First-principles data

| compound | case | functional | remark | segregation energy from the film's middle (negative if favorable) [eV per Be] |
|---|---|---|---|---|
| free-standing ZrO2 slab (parent phase: polar orthorhombic Pca21, orientation: (100), cation layers: 6) | polar c axis, 1×2 surface cell (51 Å²), unpassivated, 1 Be_Zr + 1 V_O per cell, Be in the surface cation layer | r2SCAN+rVV10 | this method missed its lab check; the doped film is only metastable with the dopants in the middle; includes a rearrangement of a face with the dopants in the middle | -1.986 |